Calculated properties

According to DFT (r2SCAN), orthorhombic PbYCuO3 (space group Cmcm) has a mean electron mass of 0.77 m_e. According to DFT (r2SCAN), tetragonal SmMn2Ge2 (space group I4/mmm) (remark: 4f moments left out) has a log moment slope with log volume of 0.64 and a hydrostatic bulk modulus of 84.0 GPa. At the r2SCAN+rVV10 level, orthorhombic TlGaOSe (space group Pca2_1) shows a nearest neighbours (Ga–O) of 1.89 Å, a nearest neighbours (Ga–Se) of 2.30 Å and a nearest neighbours (Tl–Se) of 2.98 Å. According to DFT (r2SCAN), tetragonal CrRh4 (space group I4/m) has a log moment slope with log volume of 2.63 and a hydrostatic bulk modulus of 234 GPa. At the DFT (r2SCAN) level, Mn2TaAl (space group P4/mmm) shows a states at the Fermi level per eV per atom of its element (Mn 3d) of 0.61, a states at the Fermi level per eV per atom of its element (Ta 5d) of 0.60 and a states at the Fermi level per eV per atom of its element (Al 3p) of 0.24. At the DFT (r2SCAN) level, tetragonal La2Ni4PtAs3 (space group P-4m2) shows a reflectance (450 nm) of 42 %, a reflectance (550 nm) of 45 %, a reflectance (633 nm) of 50 % and a reflectance (650 nm) of 51 %. At the DFT (r2SCAN) level, orthorhombic ordered Ta0.5Nb0.5Pt (space group Cmmm) shows a mean Bader basin volume (Ta) of 13.5 Å³, a mean Bader basin volume (Nb) of 13.2 Å³ and a mean Bader basin volume (Pt) of 18.9 Å³. At the DFT (r2SCAN) level, Sr3AgIn3 (space group C2/m) shows a resistivity times mean free path along worst axis of 70.0 ×10⁻¹⁶ Ω m². At the DFT (r2SCAN) level, tetragonal Ba2MgAg3Al4 (space group P-4m2) shows a shear modulus of 20.0 GPa, a Young's modulus of 52.9 GPa, a Poisson ratio of 0.33, a density of 4.97 g/cm³, a hydrostatic bulk modulus of 50.6 GPa and a universal anisotropy index of 1.4. At the r2SCAN shifted to the HSE06 gap level, delafossite CuGaO2 (space group R-3m) shows a refractive index at 589 nm (across c) of 2.29 and a refractive index at 589 nm (along c) of 2.02. At the DFT (r2SCAN) level, monoclinic YbNb2O6 (space group C2/m) shows an energy of formation of -3.11 eV/atom. According to DFT (r2SCAN), the 121Sb Mössbauer effect in cubic Ba4CuSb3O12 (space group Im-3m) has an isomer shift against InSb (Sb) of 5.56 mm/s, a quadrupole coupling (Sb) of 10.71 mm/s, a field gradient Vzz (Sb) of -24.4 ×10²¹ V/m² and a field gradient's asymmetry (Sb) of 0.00. According to r2SCAN shifted to the HSE06 gap, orthorhombic BiP5O14 (space group Pnma) has a refractive index at long wavelengths of 1.66, an electronic permittivity of 2.77, a refractive index at 589 nm of 1.68, a birefringence at long wavelengths of 0.015, a birefringence at 589 nm of 0.015 and a Abbe number of 61. According to r2SCAN+rVV10, YAl3Cl12 (space group P3112) has an energy above hull of 39 meV/atom, a cohesive energy of 3.99 eV/atom and a density of 2.09 g/cm³. At the DFT (r2SCAN) level, monoclinic SrTeO3 (space group C2) shows a calculated band gap of 3.87 eV. According to DFT (r2SCAN), CaMg15 (space group P-6m2) has an interband ε2 (0.5 eV) of 163, an interband ε2 (0.75 eV) of 118, an interband ε2 (1 eV) of 58, an interband ε2 (1.25 eV) of 28, an interband ε2 (1.5 eV) of 16 and an interband ε2 (2 eV) of 7.2. According to hybrid DFT (HSE06), CsMgAcF6 (space group Imma) has a calculated band gap of 8.29 eV. According to DFT (r2SCAN), cubic LaIrSi (space group P2_13) has a reflectance (450 nm) of 46 %, a reflectance (550 nm) of 51 %, a reflectance (633 nm) of 52 % and a reflectance (650 nm) of 53 %. At the DFT (r2SCAN) level, tetragonal Ta2Co2Zn (space group P4/mbm) shows an electrons per atom (filled shells, Ta 5d) of 4.3, a band centre from the Fermi level (filled shells, Ta 5d) of -2.78 eV, an electrons per atom (filled shells, Co 3d) of 7.9, a band centre from the Fermi level (filled shells, Co 3d) of -2.29 eV, an electrons per atom (filled shells, Zn 3d) of 9.9 and a band centre from the Fermi level (filled shells, Zn 3d) of -7.25 eV. According to hybrid DFT (HSE06), monoclinic K2CeDySe4 (space group P2/m) (remark: 4f levels left out) has a calculated least direct gap of 2.81 eV. At the DFT (r2SCAN) level, WPd12 (space group Im-3) shows a colour CIELAB (L*) of 81, a colour CIELAB (a*) of 0.00, a colour CIELAB (b*) of -1 and a colour CIELAB (C*) of 1. At the r2SCAN+rVV10 level, triclinic C20H20Cl4CuN14 (space group P-1) shows a nearest neighbours (N–H) of 1.02 Å, a nearest neighbours (C–H) of 1.08 Å, a nearest neighbours (C–N) of 1.15 Å, a nearest neighbours (N–N) of 1.30 Å, a nearest neighbours (C–Cl) of 1.71 Å and a nearest neighbours (Cu–N) of 1.98 Å. According to r2SCAN+rVV10, orthorhombic Cs5Rb2OCl (space group Cmc2_1) has a nearest neighbours (Cs–O) of 2.69 Å, a nearest neighbours (Cs–Cl) of 3.40 Å, a nearest neighbours (Cs–Rb) of 4.83 Å and a nearest neighbours (Rb–Rb) of 4.91 Å. According to DFT (r2SCAN), monoclinic Cu2Nb8O21 (space group C2/m) has a shear modulus of 86.9 GPa, a Young's modulus of 231 GPa, a Poisson ratio of 0.33, a density of 5.87 g/cm³, a hydrostatic bulk modulus of 224 GPa and a universal anisotropy index of 0.56. At the DFT (r2SCAN) level, rhombohedral ZnAl4 (space group R-3m) shows a mean Bader charge (Zn) of -0.41 e and a mean Bader charge (Al) of 0.10 e. At the r2SCAN+U level, MnInCr2O6 (space group P1) shows an elastic constant (C24) of -0.1 GPa, an elastic constant (C25) of 5.2 GPa, an elastic constant (C26) of -5.5 GPa, an elastic constant (C34) of -14.8 GPa, an elastic constant (C35) of 6.7 GPa and an elastic constant (C36) of 1.7 GPa. According to DFT (r2SCAN), tetragonal Zr4NbRu5 (space group P4/mmm) has a nearest neighbours (Nb–Ru) of 2.76 Å and a nearest neighbours (Zr–Ru) of 2.80 Å. At the DFT (r2SCAN) level, monoclinic V2Pd4Au3 (space group C2/m) shows a volume of 15.6 Å³/atom. According to r2SCAN+rVV10, monoclinic ThPo2I2 (space group C2/m) has a mean Bader charge (Th) of 2.01 e, a mean Bader charge (Po) of -0.40 e and a mean Bader charge (I) of -0.60 e. At the r2SCAN+U level, monoclinic BiNi2BP2O10 (space group P2_1/m) shows an elastic constant (C11) of 196 GPa, an elastic constant (C12) of 71.7 GPa, an elastic constant (C13) of 75.5 GPa, an elastic constant (C22) of 240 GPa, an elastic constant (C23) of 72.5 GPa and an elastic constant (C33) of 223 GPa. At the DFT (r2SCAN) level, orthorhombic ScHf2Al3 (space group Imma) shows a states at Fermi level with spin-orbit coupling of 0.69 per eV per atom and a cohesive energy with spin-orbit coupling of 4.88 eV/atom. At the r2SCAN+rVV10 level, orthorhombic KTlPdBr4 (space group Pmmm) shows a mean electron mass of 0.77 m_e.